Computed values

Compound & Symmetry & Theory & Conduction-band effective mass parallel to the ab plane [m₀] & Electron mass parallel to the c-axis [m₀] \\
\hline
tetragonal CuFeCrO$_{4}$ & P4$_{1}$22 & r2SCAN+U & 1.1 & 3.4 \\